{"compound": "Ga in Si(001) under +3% strain exposed to H at Δμ_H = −0.365 eV", "method": "r²SCAN", "E_surf [J m⁻²]": 0.686, "clearing potential Δμ_clear [eV]": -1.07, "mean value of the surface stress [N/m]": 0.390, "chemical-potential margin to the nearest phase boundary [eV]": 0.16, "segregation energy (E_segr) [eV]": -0.394}